Simulation summary

At the r2SCAN meta-GGA level, SiP2Se6 in R3 (remark: signs depend on the cell's orientation) shows a d22 coefficient for second-harmonic generation of -57.8 pm/V, a d33 coefficient for second-harmonic generation of -8.68 pm/V, a d11 coefficient for second-harmonic generation of -1.80 pm/V and a d31 coefficient for second-harmonic generation of 0.39 pm/V.

According to r2SCAN meta-GGA, Ga5CuS8 in P-42m (remark: signs depend on the cell's orientation) has a d14 coefficient for second-harmonic generation of -15.6 pm/V.

According to r2SCAN meta-GGA, NbTaBaS6 in P3 (remark: signs depend on the cell's orientation) has a d11 coefficient for second-harmonic generation of -32.4 pm/V, a d33 coefficient for second-harmonic generation of -17.0 pm/V, a d31 coefficient for second-harmonic generation of -16.7 pm/V and a d22 coefficient for second-harmonic generation of -10.4 pm/V.

According to r2SCAN meta-GGA, Hf2ZrGeO8 in I-42m (remark: signs depend on the cell's orientation) has a d14 coefficient for second-harmonic generation of 2.62 pm/V.